Simulation summary

[PBEsol] Mn3ZrHfGe4 (Fmm2): average distance from Zr to its 15 nearest neighbors = 2.976 Å
[r2SCAN] Al6Ti4ZrHf3 (Imm2): average distance from Zr to its 15 nearest neighbors = 3.116 Å
[r2SCAN] Mo4TiZr3Ge4 (Pm): average distance from Zr to its 15 nearest neighbors = 3.126 Å, average distance from Ti to its 15 nearest neighbors = 3.096 Å